Calculated properties

zincblende boron nitride, B$_{\mathrm{i}}$ center, charge -1, Cs but nearly C2v symmetry, local vibrational mode: the highest of 3, mainly a stretch of N-B
functional: HSE06 at r2SCAN's lattice
harmonic wavenumber: 1709 cm-1

Ru(0001)-(1×1)-H with H in all fcc hollows, N atom (in C12H33HfN4, which has no bond to the surface; bonded to 2 C and Hf; one of 3 alike) of reacted Hf(NEtMe)4 (turned into C12H33HfN4 (with H from the slab, with no bond to the surface)), 0.63 nm⁻² coverage
functional: r2SCAN ΔSCF on r2SCAN+rVV10 geometries
remark: not checked against measurements; other products may be lower
initial-state part of the N 1s shift (relative to N bonded to 2 C and Hf in gaseous Hf(NEtMe)4, after adding the adsorbate-free surface's work function): 2.23 eV

reaction Ti(CH3)2Cp2* → Ti(cyclo[CCHCHCHCH])(CH3)2(Cp)* + H* on Si/Ti-terminated Ti5Si3(0001)
functional: harmonic transition-state theory on r2SCAN+rVV10//rev-vdW-DF2
remark: the same calculation in rev-vdW-DF2 missed its lab check on barriers; run without spin, with rev-vdW-DF2's change with spin added; the program warned about an electronic state; the barrier may be too low, as DFT didn't follow the whole path
log10 of the forward rate constant in s⁻¹ (200 °C): 7.9
log10 of the forward rate constant in s⁻¹ (300 °C): 8.7
log10 of the forward rate constant in s⁻¹ (400 °C): 9.3
log10 of the reaction probability per collision from the gas (300 °C): 0.0

Ni(iPr-amd)2 adsorbed on Al-terminated NiAl(100), iPr-amd: N,N'-diisopropylacetamidinate
functional: rev-vdW-DF2
remark: this method missed its lab check on binding energies; an adsorbed state has a lower form, perhaps behind a barrier; some starts fell apart, so it may be short-lived
harmonic free energy of adsorption at 10 Pa (200 °C): 0.40 eV
harmonic free energy of adsorption at 10 Pa (300 °C): 0.72 eV
harmonic free energy of adsorption at 10 Pa (400 °C): 1.03 eV

Sr adatom on free-standing 1L 1H-MoTe$_2$ with one V_Mo point defect, at its landing site
functional: r2SCAN+rVV10
remark: the spin state depends on the k-mesh
Hirshfeld moment of Sr: 0.02 μB
net spin moment: 2 μB

reaction HfCl4(g) + SiCl4(g) + 4 H2(g) → HfSi(s) + 8 HCl(g)
functional: r2SCAN+rVV10//rev-vdW-DF2
remark: this method missed its lab check, putting depositions too far uphill
electronic reaction energy: 7.23 eV
reaction free energy with each gas at 1 bar (200 °C): 5.81 eV
reaction free energy with each gas at 1 bar (300 °C): 5.50 eV
reaction free energy with each gas at 1 bar (400 °C): 5.20 eV

4H-SiC in P63mc, Ti on Si's site next to interstitial C, 4H polytype, charge 0, on the Si site with 4 C at 1.88 to 1.89 Å and the C site with 4 Si at 1.89 Å, atom: C with 1 C at 1.34 Å, 1 Si at 1.73 Å and 1 Ti at 2.01 Å, part of the defect
functional: r2SCAN
Bader charge of C (ground state): -1.21 e

bare Ag(111), ordered monolayer of the thiol C7H8S (R-SH → RS* + ½ H2, R = benzyl), 3.47 molecules per nm², 1 per cell
functional: BEEF-vdW on rev-vdW-DF2 geometries
remark: not checked against measurements
work function of the uncoated surface: 4.68 eV

the aqueous cleavage of the Si-N bond of SiF2-NH in the ring SiF2NH(SiH2NH) (a cluster model of silicon nitride) by HF with H3O⁺, 3 further explicit waters, etchant at 1 mol/L, its parts already together, associative path
functional: ωB97M-V/C-PCM//B3LYP-D4
remark: this method missed its lab check; in ωB97M-V/SMD it lies below a neighboring minimum, so is no barrier from that side
Gibbs energy of the first transition state relative to the separated reactants (Si-F forms and H transfer, 25 °C): 23.9 kJ/mol

N(CH$_3$)$_4$⁺-assisted Si–N cleavage by aqueous OH⁻ in the Si(CH$_3$)(OH)$_2$-NHSiH$_3$ model of SiCN, extra explicit H2O: 3, etchant: 1 mol/L, preassociated, mechanism: associative
functional: ωB97M-V/SMD//B3LYP-D4
remark: this method missed its lab check
Gibbs energy of the reactant complex relative to the separated reactants (25 °C): -8.2 kJ/mol
Gibbs energy of the first transition state relative to the separated reactants (Si-O forms and H transfer, 25 °C): 47.5 kJ/mol
Gibbs energy of the intermediate relative to the separated reactants (adduct, 25 °C): 19.5 kJ/mol
Gibbs energy of the second transition state relative to the separated reactants (Si-N breaks and H transfer, 25 °C): 61.6 kJ/mol
Gibbs energy of the product complex relative to the separated reactants (25 °C): -43.4 kJ/mol

monoclinic hafnium oxide in #14, Zr$_{\mathrm{Hf}}$-V$_{\mathrm{O}}$ pair, charge -1, spin 1/2, on the O site with 4 Hf at a mean 2.20 Å, about C1 symmetry, nucleus: Hf with 6 O at 2.08 to 2.21 Å, 3.27 Å from the atom with the most spin
functional: DD-PBE0 on HSE06 geometries
net spin on the atom (in its Voronoi cell): 0.121 electrons

the reaction SiH2I2* → SiHI2* + H* on Si-terminated C54-TiSi2(111) precovered with 8.8 Si per nm², 1.36 nm² cell
functional: RPBE//rev-vdW-DF2
remark: not checked against measurements
reaction energy (each species adsorbed separately): -0.58 eV

zincite (zinc oxide), Cu$_{\mathrm{Zn}}$-Ga$_{\mathrm{Zn}}$ pair, charge 0, atom: O with 1 Ga at 1.83 Å, 2 Zn at 1.97 Å and 1 Cu at 2.38 Å, 1.8 Å from the defect
functional: HSE06 ΔSCF on r2SCAN geometries
remark: such values missed their lab check
core-level O 1s binding-energy shift (relative to the perfect crystal): -0.02 eV

reaction MoCp2* → Mo(cyclo[CCHCHCHCH])(Cp)* + H* on Si-terminated Mo5Si3(110)
functional: optB88-vdW//rev-vdW-DF2
remark: this method puts whole depositions too far uphill
reaction energy (each species adsorbed separately): -0.79 eV

α-cristobalite SiO2(101) with 4.9 single silanols per nm², band of the twist of CH2 bonded to C and Si (mixed with the rock of CH3 bonded to C; the higher in wavenumber of 2 such; one mode per cell) at the reacting site after the step O-H* + Si(nPr)(OMe)3 → O-Si(nPr)(OMe)2* + MeOH, 1.6 nm² cell
functional: r2SCAN+rVV10
remark: not checked against measurements; the product may have lower forms
infrared intensity (per cell, field normal to the surface): 0.1 km/mol

amorphous indium gallium zinc oxide with an atomic ratio of In:Ga:Zn = 1:4:1, Ga atom (neighbours O at 1.90, 1.90, 1.90 and 2.14 Å; H at 1.68 Å; nearest metal Zn at 2.85 Å; 1.68 Å from the defect) at interstitial H (charge -1; as H on metal; nearest metals Ga at 1.7 Å, Zn at 1.9 Å, Zn at 2.6 Å, Ga at 3.1 Å and Ga at 3.3 Å)
functional: HSE06 on r2SCAN geometries
remark: such values missed their lab check; a learned potential made the glass; usually not the lowest form at this charge
quadrupole coupling C_Q of ⁷¹Ga: 18.4 MHz
field-gradient asymmetry η: 0.80

the reactant complex of the gas-phase protolysis Ta(CH3)3Cl2 + PH3 → Ta(CH3)3(PH2)Cl + HCl, singlet
functional: ωB97X-D3(BJ)
H-Cl distance (bond that the reaction forms): 3.41 Å
H-Cl Mayer bond order (bond that the reaction forms): 0.00

F at an interstitial site in amorphous InGaZnO$_4$ formed by cooling at 3 K/ps, at a site where it rests at charge -1 as a fluoride ion, with F bonded to Zn at 2.04 Å, In at 2.23 Å, Zn at 2.30 Å, In at 2.43 Å, Fermi level at the conduction band minimum, against ½F2
functional: DD-PBE0
remark: a learned potential made the glass; not checked against measurements; one site in one model; includes a lasting rearrangement of the glass
formation energy (charge -1): -3.60 eV

bare β-Ga2O3(010), O atom (bonded to H and C, and to Ga of the surface; donating an H bond to O) of intact adsorbed iPrOH, coverage 0.73 per nm²
functional: PBEsol ΔSCF on r2SCAN+rVV10 geometries
remark: its lab check passed, but had no case like this; the surface is metastable, as it has a lower form
core-level O 1s binding energy (from the vacuum level of the adsorbate-free surface, calibrated to one measured line): 538.64 eV
core-level O 1s binding-energy shift (relative to the substrate's own line): 2.22 eV

SiCl$_3$/Si-terminated Mo$_3$Si(110) with an O precoverage of 8.9 nm⁻², in-plane cell area 1.35 nm²
functional: rev-vdW-DF2
remark: this method missed its lab check on clean surfaces; the layer has a lower arrangement that the search missed
formation energy (against HCl(g), SiH4(g) and H2(g)): -2.83 eV

cubic iron (Fe) in #229, under (123)[$\bar{1}$$\bar{1}$1] shear, all other stress components relaxed
functional: PBEsol
remark: functionals differ widely for this metal
true shear stress (at 18.7% shear strain): 8.92 GPa
true shear stress (at 21% shear strain): 8.76 GPa
true shear stress (at 24.5% shear strain): 7.60 GPa

Sr-Zr codoped zincblende AlN with 8.33% and 8.33% of the cations replaced, respectively, zero stress, one Al$_{40}$Sr$_4$Zr$_4$N$_{48}$ special quasirandom structure (SQS)
functional: r2SCAN+rVV10
remark: not checked against measurements
lattice constant a: 4.505 Å

amorphous indium gallium zinc oxide with an atomic ratio of In:Ga:Zn = 2:1:3, Zn atom (bonded to 4 O; 3.88 Å from the defect) at interstitial H (charge -1; as a hydroxyl; nearest metals Zn at 2.5 Å, Zn at 2.5 Å, In at 2.7 Å, Ga at 2.7 Å and Zn at 3.2 Å)
functional: LAK on r2SCAN geometries
remark: such values missed their lab check; a learned potential made the glass; it may ionize in a larger cell; metals trap two of the electrons, and in HSE06 such forms are almost never as stable as charge +1
quadrupole coupling C_Q of ⁶⁷Zn: 27.3 MHz

gaseous V(NtBu)I3⁺, doublet, cation of: (tert-butylimido)triiodovanadium
functional: ωB97X-D3(BJ)
V-N distance: 1.564 Å
shortest V-I distance (center to ligand): 2.432 Å
longest V-I distance (center to ligand): 2.535 Å
smallest I-V-I angle: 79 degrees
largest I-V-I angle: 125 degrees
I-V-N angle: 108 degrees